First-principles data

Q: What does r2SCAN+U give for orthorhombic dysprosium molybdenum oxide (DyMoO3) (Pnma, #62)?
A: The bulk modulus B is 189 GPa.

Q: What does DFT (r2SCAN) give for tetragonal strontium vanadium molybdenum oxide (Sr2VMoO6) (P4/mmm, #123)?
A: The bulk modulus B is 190 GPa.

Q: What does DFT (r2SCAN) give for trigonal hafnium tungsten oxide (HfW3O8) (P3m1, #156)?
A: The bulk modulus B is 216 GPa.

Q: What does DFT (r2SCAN) give for hexagonal yttrium fluorosulfide (P-6m2, #187)?
A: The bulk modulus B is 110 GPa.

Task: estimate the DFT-PBEsol result for hexagonal Mg3B5C (P-6m2, #187).
Answer: bulk modulus B 161 GPa

Q: What does DFT (r2SCAN) give for CaWN2 (P21/m)?
A: The bulk modulus B is 218 GPa.

Task: estimate the DFT (r2SCAN) result for triclinic La2Be3SiB4O14 (P1, #1).
Answer: bulk modulus B 150 GPa

Task: estimate the DFT (r2SCAN) result for MgScN2 (R-3m).
Answer: bulk modulus B 164 GPa